film of cubic CuCl(110) on orthorhombic Bi2SiO5(100), coincidence cell 2 / r2SCAN+rVV10 / shortest distance across 1.94 Å / interface dipole 0.260 eV
film of fcc Au(100) on orthorhombic SrHfO3(010) / r2SCAN+rVV10 (remark: this method failed a lab check: work of separation) / work of separation 1.17 J/m²